First-principles data

r2SCAN+D3(BJ) predicts that C₂H₆Cd in P2₁/c (at 2 GPa) has a unit-cell edge length a of 6.682 angstrom, a cell length b of 7.307 angstrom, a cell length c of 7.171 angstrom, a ρ of 2.999 g/cm3, an avg. NN distance rNN of 1.204 angstrom and a minimum first-shell distance around H of 1.087 angstrom.